[r2SCAN, against HSE06's band edges] Y3Si6N11 (P4bm), Cu in an interstitial position: defect's donor level, below the conduction-band bottom = 0.76 eV, defect's acceptor level, above the valence-band top = 3.55 eV, defect's deepest level, from the nearer band edge = 0.86 eV
[r2SCAN, against HSE06's band edges] YBiO3 (R3c), Y vacancy: defect's donor level, below the conduction-band bottom = 3.28 eV, defect's acceptor level, above the valence-band top = 1.03 eV
[r2SCAN, against HSE06's band edges] 4H-SiC, Pd substituting for Si: defect's donor level, below the conduction-band bottom = 1.96 eV, defect's acceptor level, above the valence-band top = 1.70 eV, defect's deepest level, from the nearer band edge = 1.44 eV
[a hydrogen-like model (on r2SCAN's band mass)] BaSr2O3 (P-3m1), F substituting for O (remark: a hydrogen-like estimate): defect's donor level, below the conduction-band bottom = 0.01 eV, defect's deepest level, from the nearer band edge = 0.01 eV